Computed values

We ran r2SCAN+rVV10 on Ba₃MgGa (#63) and found that its average QTAIM atomic volume of Ba is 39.2 Å3, its average QTAIM atomic volume of Mg is 41.9 Å3 and its average QTAIM atomic volume of Ga is 48.3 Å3. When Ni₅AlP (#123) is calculated with r2SCAN meta-GGA, the average QTAIM atomic volume of Ni is 12.2 Å3, the average QTAIM atomic volume of Al is 5.2 Å3 and the average QTAIM atomic volume of P is 12.4 Å3. We ran r2SCAN meta-GGA on Y₁₁Rh₄Ga₉ (#65) and found that its average QTAIM atomic volume of Y is 16.5 Å3, its average QTAIM atomic volume of Rh is 24.1 Å3 and its average QTAIM atomic volume of Ga is 27.0 Å3. We ran r2SCAN+rVV10 on CsRb2SbI6 (R3) and found that its average QTAIM atomic volume of Cs is 40.1 Å3, its average QTAIM atomic volume of Rb is 30.7 Å3, its average QTAIM atomic volume of Sb is 23.3 Å3 and its average QTAIM atomic volume of I is 57.0 Å3. We ran r2SCAN+rVV10 on Rb4La3AcTe8 (R-3m) and found that its average QTAIM atomic volume of Rb is 30.3 Å3, its average QTAIM atomic volume of La is 24.1 Å3, its average QTAIM atomic volume of Ac is 27.5 Å3 and its average QTAIM atomic volume of Te is 54.5 Å3. When Ag₂CoSn₃Se₈ (#166) is calculated with r2SCAN meta-GGA, the average QTAIM atomic volume of Ag is 23.7 Å3, the average QTAIM atomic volume of Co is 11.6 Å3, the average QTAIM atomic volume of Sn is 17.7 Å3 and the average QTAIM atomic volume of Se is 28.7 Å3. When MoNi₂Pd (#47) is calculated with r2SCAN meta-GGA, the average QTAIM atomic volume of Mo is 13.3 Å3, the average QTAIM atomic volume of Ni is 11.3 Å3 and the average QTAIM atomic volume of Pd is 15.1 Å3. We ran r2SCAN+U on CaMn4O8 (P-1) and found that its average QTAIM atomic volume of Ca is 13.1 Å3, its average QTAIM atomic volume of Mn is 7.4 Å3 and its average QTAIM atomic volume of O is 14.7 Å3. We ran r2SCAN meta-GGA on Sc₂RhPtIn₄ (#38) and found that its average QTAIM atomic volume of Sc is 12.8 Å3, its average QTAIM atomic volume of Rh is 23.5 Å3, its average QTAIM atomic volume of Pt is 26.4 Å3 and its average QTAIM atomic volume of In is 22.0 Å3. When CdH₁₀C₈O₁₂ (#2) is calculated with r2SCAN+rVV10, the average QTAIM atomic volume of Cd is 14.5 Å3, the average QTAIM atomic volume of H is 1.5 Å3, the average QTAIM atomic volume of C is 7.3 Å3 and the average QTAIM atomic volume of O is 16.7 Å3. We ran r2SCAN meta-GGA on Mn₅Ge₃ (#140) and found that its average QTAIM atomic volume of Mn is 12.4 Å3 and its average QTAIM atomic volume of Ge is 18.6 Å3. We ran r2SCAN+rVV10 on NaTlCdTe₂ (#12) and found that its average QTAIM atomic volume of Na is 10.7 Å3, its average QTAIM atomic volume of Tl is 33.1 Å3, its average QTAIM atomic volume of Cd is 24.3 Å3 and its average QTAIM atomic volume of Te is 47.9 Å3. We ran r2SCAN meta-GGA on Y2Ir3Sn5 (Cmc21) and found that its average QTAIM atomic volume of Y is 15.6 Å3, its average QTAIM atomic volume of Ir is 25.3 Å3 and its average QTAIM atomic volume of Sn is 20.8 Å3. When Zr₅Mn (#65) is calculated with r2SCAN meta-GGA, the average QTAIM atomic volume of Zr is 20.8 Å3 and the average QTAIM atomic volume of Mn is 22.1 Å3. We ran r2SCAN meta-GGA on Pa₄VO₁₀ (#166) and found that its average QTAIM atomic volume of Pa is 15.8 Å3, its average QTAIM atomic volume of V is 9.0 Å3 and its average QTAIM atomic volume of O is 11.8 Å3. We ran r2SCAN+rVV10 on RbCaPSe₄ (#11) and found that its average QTAIM atomic volume of Rb is 28.7 Å3, its average QTAIM atomic volume of Ca is 14.4 Å3, its average QTAIM atomic volume of P is 14.3 Å3 and its average QTAIM atomic volume of Se is 36.2 Å3.